[PBEsol] NbW2 (I4/mmm, #139), (001) slab, 14.5 Å thick film: DOS within ~0.2 eV of EF = 1.182 states/eV per atom
[PBE+D3(BJ)] GaInO2 (P3m1, #156), 2D slab, 3-layer stack: DOS within ~0.2 eV of EF = 0.125 states/eV per atom
[LDA] CoNiSi2 (Pmn21, #31), (100) slab, 9.4 Å thick film: DOS within ~0.2 eV of EF = 0.425 states/eV per atom
[PBEsol] tetragonal Si2W: DOS within ~0.2 eV of EF = 0.084 states/eV per atom
[LDA] SSeV (P3m1, #156): DOS within ~0.2 eV of EF = 0.786 states/eV per atom, average band velocity magnitude at EF = 2.991 10⁵ m/s
[PBEsol] PtTe2, (10-10) film, about 10 Å thick, with S for the outermost Te: DOS within ~0.2 eV of EF = 0.627 states/eV per atom
[WC] hcp Ag, (0001) slab, 14.5 Å thick film: DOS within ~0.2 eV of EF = 0.306 states/eV per atom
[PBE] Mo (Im-3m), (110) surface, 19.8 Å film: DOS within ~0.2 eV of EF = 0.753 states/eV per atom
[LDA] C54 TiSi2 (Fddd), (100) surface, 6.0 Å film: DOS within ~0.2 eV of EF = 0.736 states/eV per atom
[LDA] AgCo (P-6m2, #187), (11-20) slab, 8.1 Å thick film: DOS within ~0.2 eV of EF = 1.112 states/eV per atom, spin polarisation of the electronic states near the Fermi level = -67.76 %, largest local spin magnetic moment μ_spin = 1.768 μ_B
[PBE] CGeSi2 (Pmc21, #26): DOS within ~0.2 eV of EF = 0.090 states/eV per atom
[LDA] NiPdSi2 (Pmc21, #26), (010) slab, 17.5 Å thick film: DOS within ~0.2 eV of EF = 0.407 states/eV per atom
[WC] face-centered cubic Th, (110) slab, 10.5 Å thick film: DOS within ~0.2 eV of EF = 1.935 states/eV per atom
[PBE+D3(BJ)] SeTeTi (R3m, #160): DOS within ~0.2 eV of EF = 0.536 states/eV per atom, average band velocity magnitude at EF = 1.878 10⁵ m/s
[PBE+D3(BJ)] 2H-NbS2, 2D slab, 3-layer stack: DOS within ~0.2 eV of EF = 0.850 states/eV per atom
[LDA (VWN)] AsBrV (P3m1, #156), 2D slab, layer count 1: DOS within ~0.2 eV of EF = 1.088 states/eV per atom, spin polarisation of the electronic states near the Fermi level = 56.96 %, largest local spin magnetic moment μ_spin = 0.701 μ_B
[PBE] In3Mg (I4/mmm, #139), (100) slab, 9.2 Å thick film: DOS within ~0.2 eV of EF = 0.499 states/eV per atom
[PBE] NbSi4W (C2/m, #12), (100) slab, 16.0 Å thick film: DOS within ~0.2 eV of EF = 0.442 states/eV per atom
[PBE+D3(BJ)] Pt3Se4S2 (R3) (remark: doubtful): DOS within ~0.2 eV of EF = 0.180 states/eV per atom
[LDA] B2 ZrRu (Pm-3m), (110) surface, 18.3 Å film: DOS within ~0.2 eV of EF = 0.530 states/eV per atom
[PBEsol] Al3Sn (I4/mmm, #139), (100) slab, 10.6 Å thick film: DOS within ~0.2 eV of EF = 0.404 states/eV per atom
[PBEsol] C2NbSi (R3m, #160): DOS within ~0.2 eV of EF = 0.467 states/eV per atom, average band velocity magnitude at EF = 3.322 10⁵ m/s
[PW91] Ru2TaTi (P4/mmm, #123): DOS within ~0.2 eV of EF = 0.780 states/eV per atom, average band velocity magnitude at EF = 3.129 10⁵ m/s
[r2SCAN+SOC] C2WZr (P-6m2, #187), (11-20) slab, 7.7 Å thick film: DOS within ~0.2 eV of EF = 0.540 states/eV per atom